Simulation summary

RPBE//rev-vdW-DF2 gives CH3O adsorbed on Mo(110) precovered with 2.7 CH2CHCH2 per nm² (1.12 nm² cell) (remark: the same calculation in rev-vdW-DF2 missed its lab check on clean surfaces) a formation energy taking CH$_{4}$(g), H$_{2}$O(g) and H$_{2}$(g) as reference states of 0.58 eV and a change in adsorption energy relative to the clean surface (positive = weaker binding) of 0.27 eV. binary-encounter-Bethe (BEB) theory on Hartree-Fock orbitals with an ωB97M-V threshold gives gaseous SiH3(OSiMe3) (name: (trimethylsiloxy)silane) (remark: not checked against measurements) a peak total electron-impact ionisation cross-section of 17.0 Å² and an electron energy E$_{max}$ at peak ionization cross section of 73 eV. rev-vdW-DF2 predicts that *WO$_{2}$F → *WO$_{2}$ + *F over W(110) has a breaking W-F bond distance at the TS of 2.59 Å, a ν$_{imag}$ of the transition state (magnitude, slab frozen) of 89 cm^-1, a net Bader charge of the adsorbate at the transition state of -1.74 e and a ZPE correction to the forward barrier of -0.02 eV. PBEsol (partly with r²SCAN force constants) + T-matrix predicts that Zn on Si's site in diamond cubic Si (space group Fd-3m) (charge -2) (remark: not checked against measurements) has a resonance frequency for phonon scattering of 2.6 THz. CCSD(T)//ωB97X-D3(BJ) gives the gas-phase dissociative electron attachment e⁻ + YH(NHMe)2 → YH(NHMe)⁻ + NHMe (remark: not checked against measurements) a thermochemical threshold at 0 K of 3.00 eV. r2SCAN predicts that an O atom (bonded to 1 In and 2 Ga; 3.97 Å from the defect) at an O vacancy holding one H (charge -1; as H on metal; the missing O was bonded to 3 In and 1 Zn; nearest metals Zn at 1.7 Å, In at 2.0 Å, In at 2.3 Å, In at 2.3 Å and Zn at 3.0 Å) in amorphous InGaZnO4 (remark: such values missed their lab check; a learned potential made the glass; it may ionize in a larger cell; metals trap two of the electrons, and in HSE06 such forms are almost never as stable as charge +1) has a NQCC C_Q for ¹⁷O of 3.84 MHz and a η$_{Q}$ of 0.64. detailed balance with unit sticking on r²SCAN+rVV10//rev-vdW-DF2 predicts that adsorbed CH$_{2}$NH on β-phase Mo$_{2}$N(001) with a mixed Mo–N termination (remark: the same calculation in rev-vdW-DF2 missed its lab check on binding energies) has a log10(k$_{d}$/s⁻¹) for desorption at 200 °C of -10.8, a log10(k$_{d}$/s⁻¹) for desorption at 300 °C of -5.8 and a log10(k$_{d}$/s⁻¹) for desorption at 400 °C of -2.4. scalar-relativistic MP2 gives the neon–antimony neutral-atom pair in isolation (lowest-lying state found, measured from the free-atom dissociation limit) (remark: not checked against measurements) a two-body interaction energy at 1.8 Å separation of 4.304 eV, a two-body interaction energy at 2 Å separation of 2.574 eV, a two-body interaction energy at 2.2 Å separation of 1.444 eV, a two-body interaction energy at 2.4 Å separation of 0.799 eV, a two-body interaction energy at 2.6 Å separation of 0.434 eV and a two-body interaction energy at 2.8 Å separation of 0.230 eV. RPBE//rev-vdW-DF2 predicts that the cleavage of adsorbed SiI$_{3}$CH$_{3}$ into adsorbed SiI$_{2}$CH$_{3}$ and one I adatom on the Si-terminated (021) face of TiSi$_{2}$ in the C49 structure (lattice constants ordered a < c < b) has a transition-state energy referenced to the vapor-phase reactant of 0.66 eV. PBE0-D3(BJ)//ωB97X-D3(BJ) predicts that the gas-phase dissociative ionization e⁻ + HfCl(NMe2)3 → Hf(NMe2)3 + Cl⁺ + 2 e⁻ (remark: not checked against measurements) has a thermochemical threshold at 0 K of 18.57 eV. harmonic transition-state theory on optB88-vdW//rev-vdW-DF2 predicts that the elementary step CH$_{2}$C(O)CH$_{2}$O* + O* → CH$_{2}$C(O)CHO* + OH* on Cu(111) (remark: the same calculation in rev-vdW-DF2 missed its lab check on barriers) has a log10 k$_{fwd}$ (s⁻¹ per site, unit coverages) at 200 °C of 2.4, a log10 k$_{fwd}$ (s⁻¹ per site, unit coverages) at 300 °C of 4.3, a log10 k$_{fwd}$ (s⁻¹ per site, unit coverages) at 400 °C of 5.6 and a log10 of the backward rate constant in site⁻¹ s⁻¹ at 300 °C and unit coverages of 1.0. LAK on r²SCAN geometries gives an O atom (of a hydroxyl; neighbours Ga at 2.01 Å (which has 4 O), Zn at 2.07 Å (4 O), In at 2.27 Å (5 O); H at 1.013 Å; 1.01 Å from the defect) at interstitial H (charge +1; as a hydroxyl; nearest metals Ga at 2.4 Å, In at 2.6 Å, In at 2.6 Å, Zn at 2.7 Å and Zn at 2.9 Å) in non-crystalline In–Ga–Zn oxide with [In]:[Ga]:[Zn] = 1:3:6 (remark: such values missed their lab check; a learned potential made the glass; the sign means little, as η is near 1) a NQCC C_Q for ¹⁷O of -3.99 MHz and a η$_{Q}$ of 0.98.